First-principles data

Formula; Space group; System; Method; Workfunction [eV]
V3CoNi2Si3(11-20) slab; P3m1, no. 156; slab thickness = 7.4 Å; r2SCAN meta-GGA; 4.2
LaAuAs(11-20) slab; P63/mmc, no. 194; slab thickness = 6.6 Å; vdW-DF; 3.3
Y4AsTe3(100) slab; I4/mmm, no. 139; slab thickness = 12.0 Å; DFT (PBEsol); 3.2
kotulskite (palladium monotelluride); P63/mmc, no. 194; (11-20) face, slab thickness = 8.3 Å; DFT (PBEsol); 4.8